Simulation summary

Mo13Nb3 [No. 38] / r2SCAN+SOC (remark: doubtful: it includes the strain energy of another functional's geometry) / formation energy per atom -0.07 eV/atom
Ga4In3P4As3 [No. 160] / r2SCAN-L (remark: doubtful: it includes the strain energy of another functional's geometry) / formation energy per atom -0.37 eV/atom
Cu3GaS6 [Cmmm] / MACE-MPA-0 (machine-learned potential) / formation energy per atom -0.08 eV/atom
Mo2VSi3C6 [No. 156] / DFT (r2SCAN) / formation energy per atom 0.09 eV/atom
InBiS2 [R-3m] / hybrid DFT (HSE06) (remark: doubtful: it includes the strain energy of another functional's geometry) / formation energy per atom -0.44 eV/atom
ZrWSiGe3 [No. 5] / DFT (PBEsol) / formation energy per atom -0.32 eV/atom
HgCN2 (mercury(II) cyanamide) [No. 166] / WC / formation energy per atom 0.35 eV/atom; vs experimental value: HgCN2 (phase not stated): formation enthalpy 276 kJ/mol (298 K)
Cu5Pt3 [No. 65] / r2SCAN+SOC (remark: doubtful: it includes the strain energy of another functional's geometry) / formation energy per atom -0.14 eV/atom